First-principles data

r2SCAN+rVV10 predicts that monoclinic Cu2Ga2S3Se (space group No. 8) has a density of 4.986 g/cm^3, a mean nearest-neighbor separation of 2.282 angstrom, an a-axis length of 11.85 angstrom, a b of 3.721 angstrom, a unit-cell parameter c of 6.702 angstrom and a lattice angle β of the conventional cell of 95.39 degrees.